First-principles data

amorphous InGaZnO4 of low density (4.75 g/cm³), Ga atom (neighbours O at 1.81, 1.85 and 1.87 Å; H at 1.62 Å; nearest metal Zn at 2.71 Å; 1.62 Å from the defect) at an O vacancy holding two H (charge +2; as one H on metal and a hydroxyl; the missing O was bonded to 2 In and 1 Ga; nearest metals Ga at 1.7 Å, In at 2.0 Å, In at 2.3 Å, In at 3.6 Å and Zn at 4.6 Å); r2SCAN meta-GGA (remark: such values missed their lab check; a learned potential made the glass); quadrupole coupling C_Q of ⁷¹Ga 12.3 MHz; field-gradient asymmetry η 0.79